Calculated properties

G0W0@ωB97X-D3(BJ)//ωB97X-D3(BJ) run on gaseous HOCH2CH2OH, name: ethylene glycol (remark: not checked against measurements) finished: binding energy of occupied level 10 (counted from the highest, with levels of like energy grouped) = 20.9 eV, binding energy of occupied level 11 (counted from the highest, with levels of like energy grouped) = 24.3 eV, binding energy of occupied level 12 (counted from the highest, with levels of like energy grouped) = 31.7 eV, binding energy of occupied level 13 (counted from the highest, with levels of like energy grouped) = 32.4 eV